Simulation summary

With r²SCAN+rVV10, we obtain for (111)-oriented polar orthorhombic HfO<sub>2</sub> (space group Pca2_1) between short-circuited (0001)-oriented ruthenium electrodes (6 cation planes thick, hcp Ru strained to fit the film, abrupt single-domain model, polarization counted from cubic fluorite, with 1/2 N added for each outermost cation at its top interface, at the bottom electrode) (remark: this method missed its lab check; includes any change in the interface's bonding) a change in the interfacial barrier E<sub>C</sub> − E<sub>F</sub> on ferroelectric switching (P away from minus toward the electrode) of -0.15 eV and a λ<sub>eff</sub> of -0.020 Å. Calculations on interstitial F in amorphous Ga-Zn oxide (Ga:Zn = 5:1) (at a site where it rests at charge -1 as a fluoride ion, with F bonded to Ga at 1.96 Å, Zn at 2.23 Å, Fermi level at the conduction band minimum, against ½F2) with HSE06 hybrid DFT (remark: a learned potential made the glass; not checked against measurements; one site in one model) yield a defect formation energy E^f[X^q] for q = -1 of -3.76 eV. Calculations on a Si atom (in SiH3; bonded to 3 H, and to N of the surface) of the adsorbed product of the step N-H* + SiH3(NiPr2) → N-SiH3* + HNiPr2 on AlN(10-10) surface with every topmost Al capped by one NH<sub>2</sub> and every topmost N by one H (coverage 1.08 × 10¹⁴ cm⁻²) with r²SCAN on r²SCAN+rVV10 geometries (remark: the product may have lower forms) yield a ground-state Bader charge of Si of 2.73 e, a Si Bader charge (core-hole state, incl. hole charge) of 2.12 e and a screening electrons gained by the adsorbate with the core hole (Bader count, which overstates charge transfer) of 0.38. Calculations on S on O's site next to Zr on Si's site in alpha-quartz SiO2 (P3221) (net spin 1 μB at charge +3 and 0 μB at charge +2, in a metastable form at charge +2) with DD-r²SCAN (remark: it has rearranged away from the named sites; an unsure charge correction; one vibration describes it poorly; such barriers missed their lab check, and real ones can be far lower) yield a classical hole capture barrier at charge +2 from the configuration coordinate diagram of 0.20 eV and a Marcus hole-capture barrier, q = +2 of 0.13 eV.